{"formula": "orthorhombic Cd2ZnS3 (cadmium zinc sulfide)", "sg": "Imm2", "xc": "r2SCAN's bands fitted to HSE06's (with spin-orbit coupling)", "HSE06+SOC band gap of the bands used [eV]": 2.39}